non-crystalline AlHfTiOx (Al:Hf:Ti = 56:39:5) by r2SCAN+rVV10 (remark: a learned potential made the glass; this method failed its lab check; its conductivities tend to be low) => κ_AF(600 K) 1.14 W m-1 K-1
non-crystalline As–Te (11 at.% As and 89 at.% Te) by r2SCAN+rVV10 (remark: a learned potential made the glass; this method failed its lab check; its conductivities tend to be low) => κ_AF(600 K) 0.145 W m-1 K-1
non-crystalline HfLaTaSrOx (Hf:La:Ta:Sr = 40:25:23:12) by r2SCAN+rVV10 (remark: a learned potential made the glass; this method failed its lab check; its conductivities tend to be low) => κ_AF(600 K) 0.813 W m-1 K-1
amorphous Hf76Ge24 oxide by r2SCAN+rVV10 (remark: a learned potential made the glass; this method failed its lab check; its conductivities tend to be low) => κ_AF(100 K) 0.363 W m-1 K-1, κ_AF(150 K) 0.494 W m-1 K-1, κ_AF(200 K) 0.595 W m-1 K-1, κ_AF(250 K) 0.670 W m-1 K-1, κ_AF(400 K) 0.797 W m-1 K-1, κ_AF(500 K) 0.837 W m-1 K-1
non-crystalline Si0.108B0.311C0.581:H (26 at.% H, ρ = 2.093 g/cm³) by r2SCAN+rVV10 (remark: a learned potential made the glass; this method failed its lab check; its conductivities tend to be low) => κ_AF(100 K) 0.357 W m-1 K-1, κ_AF(150 K) 0.574 W m-1 K-1, κ_AF(200 K) 0.756 W m-1 K-1, κ_AF(250 K) 0.902 W m-1 K-1, κ_AF(400 K) 1.18 W m-1 K-1, κ_AF(500 K) 1.28 W m-1 K-1
non-crystalline Ge–Se (31 at.% Ge and 69 at.% Se) by r2SCAN+rVV10 (remark: a learned potential made the glass; this method failed its lab check; its conductivities tend to be low) => κ_AF(600 K) 0.156 W m-1 K-1
non-crystalline TiZrTaOx (Ti:Zr:Ta = 50:35:15) by r2SCAN+rVV10 (remark: a learned potential made the glass; this method failed its lab check; its conductivities tend to be low) => κ_AF(100 K) 0.459 W m-1 K-1, κ_AF(150 K) 0.670 W m-1 K-1, κ_AF(200 K) 0.825 W m-1 K-1, κ_AF(250 K) 0.937 W m-1 K-1, κ_AF(400 K) 1.12 W m-1 K-1, κ_AF(500 K) 1.18 W m-1 K-1
amorphous Sn62In27Al11 oxide by r2SCAN+rVV10 (remark: a learned potential made the glass; this method failed its lab check; its conductivities tend to be low) => κ_AF(600 K) 0.921 W m-1 K-1
amorphous N39H31Si30 at 2.412 g/cm³ by r2SCAN+rVV10 (remark: a learned potential made the glass; this method failed its lab check; its conductivities tend to be low) => κ_AF(600 K) 1.16 W m-1 K-1
amorphous Hf85Si15 oxynitride with 50% N by r2SCAN+rVV10 (remark: a learned potential made the glass; this method failed its lab check; its conductivities tend to be low) => κ_AF(100 K) 0.381 W m-1 K-1, κ_AF(150 K) 0.515 W m-1 K-1, κ_AF(200 K) 0.621 W m-1 K-1, κ_AF(250 K) 0.701 W m-1 K-1, κ_AF(400 K) 0.837 W m-1 K-1, κ_AF(500 K) 0.881 W m-1 K-1
non-crystalline Ge–As–S (22 at.% Ge, 41 at.% As and 37 at.% S) by r2SCAN+rVV10 (remark: a learned potential made the glass; this method failed its lab check; its conductivities tend to be low) => κ_AF(100 K) 0.158 W m-1 K-1, κ_AF(150 K) 0.172 W m-1 K-1, κ_AF(200 K) 0.179 W m-1 K-1, κ_AF(250 K) 0.183 W m-1 K-1, κ_AF(400 K) 0.187 W m-1 K-1, κ_AF(500 K) 0.188 W m-1 K-1
non-crystalline In-Ga-Sn-O (cation ratio In:Ga:Sn = 71:23:6) by r2SCAN+rVV10 (remark: a learned potential made the glass; this method failed its lab check; its conductivities tend to be low) => κ_AF(100 K) 0.449 W m-1 K-1, κ_AF(150 K) 0.587 W m-1 K-1, κ_AF(200 K) 0.681 W m-1 K-1, κ_AF(250 K) 0.746 W m-1 K-1, κ_AF(400 K) 0.844 W m-1 K-1, κ_AF(500 K) 0.873 W m-1 K-1